- amorphous InGaZnO<sub>4</sub>, In atom (bonded to 6 O; 3.78 Å from the defect) at an O vacancy (charge 0; the missing O was bonded to 1 In, 1 Ga and 2 Zn; nearest metals Zn at 1.5 Å, Ga at 2.0 Å, Zn at 2.3 Å, In at 2.9 Å and Ga at 3.3 Å): LAK on r2SCAN geometries (remark: such values missed their lab check, which had only other elements; a learned potential made the glass) ¹¹⁵In nuclear quadrupole coupling constant (C_Q) 152 MHz